Computed values

With DFT (r2SCAN), we obtain for Lu2NO [R-3m] a resistivity times mean free path, ρλ (in the basal plane) of 11.46 10⁻¹⁶ Ω m² and a resistivity times mean free path, ρλ (along c) of 14.63 10⁻¹⁶ Ω m².